{"formula": "Sr₂ZnGe₃", "sg": "Fmmm, no. 69", "xc": "DFT (r2SCAN)", "reflectivity (450 nm) [%]": 46, "reflectivity (550 nm) [%]": 38, "reflectivity (633 nm) [%]": 34, "reflectivity (650 nm) [%]": 35}